First-principles data

At the r²SCAN+rVV10 level, the removal of one surface atom as H2O(g) on α-cristobalite SiO2(101) with an initial single-silanol density of 4.9 nm⁻², following HF adsorption at 4.9 nm⁻² (A = 1.63 nm² per surface cell) (remark: not checked against measurements; an upper bound) shows an E_removal (easiest site found, any ligands from the surface) of 0.65 eV.